CdTe (F-43m), in shear on (001) along [100], other stresses relaxed | r2SCAN | relative change in shear-plane spacing at 1.4% shear strain: 0.0 % | relative change in shear-plane spacing at 3.5% shear strain: 0.1 % | relative change in shear-plane spacing at 7% shear strain: 0.6 % | relative change in shear-plane spacing at 10.5% shear strain: 1.2 % | relative change in shear-plane spacing at 14% shear strain: 2.0 % | relative change in shear-plane spacing at 17.5% shear strain: 3.1 %